First-principles data

| crystal | system | method | remark | isotropic ¹¹⁵In HFCC [MHz] | ¹¹⁵In HFCC (smallest-magnitude principal component) [MHz] | principal hyperfine parameter Aii of ¹¹⁵In (second largest in magnitude) [MHz] | principal hyperfine parameter Aii of ¹¹⁵In (largest in magnitude) [MHz] |
|---|---|---|---|---|---|---|---|
| amorphous InGaZnO4 of low density (5.53 g/cm³) | In atom (neighbours O at 2.02, 2.07, 2.08 and 2.10 Å; nearest metal Zn at 3.20 Å; 4.49 Å from the defect) at an O vacancy holding one H (charge 0; as H on metal; the missing O was bonded to 1 In and 2 Zn; nearest metals Zn at 1.3 Å, Zn at 2.1 Å, In at 2.1 Å, Ga at 3.1 Å and Zn at 3.7 Å) | HSE06 on r2SCAN geometries | not checked against measurements; a learned potential made the glass; it may ionize in a larger cell; this method's Ga and In couplings were 30 to 70% too small in two measured radicals; the isotropic part lacks core polarization; this form is never the stable one in HSE06 | 126 | 124 | 124 | 129 |